Computed values

triclinic Pb4H6Cl10Si4 (P-1) by DFT-LDA (remark: doubtful) → hole effective mass mh* harmonically averaged over directions 6.023 m0
Bi3S3O2 (I4/mmm) by rev-vdW-DF2 → hole effective mass mh* harmonically averaged over directions 0.891 m0